HSE06 at r2SCAN's lattice gives a defect pair of P at the C position and vanadium at the Si position in 4H-silicon carbide (4H polytype, charge +2, C3v symmetry, atom: the defect's P, with 3 Si and 1 V as neighbours) a single-atom (Einstein) wavenumber (stiffest axis, with all other atoms held) of 445 cm-1.
HSE06 at r2SCAN's lattice predicts that Ga on Al's site next to Si on Al's site in wurtzite AlN (P63mc) (charge +1, C1 symmetry, atom: the defect's Si, with 4 N as neighbours) has a single-atom (Einstein) wavenumber (stiffest axis, with all other atoms held) of 564 cm-1.